DFT results

## low-density a-InGaZnO4 model with ρ = 4.75 g·cm⁻³, Zn atom (bonded to 4 O at 1.86 to 2.08 Å), defect-free, quenched sample 6
r2SCAN with semicore states results
remark: such values missed their lab check; a learned potential made the glass
⁶⁷Zn quadrupolar coupling constant C_Q: -23.4 MHz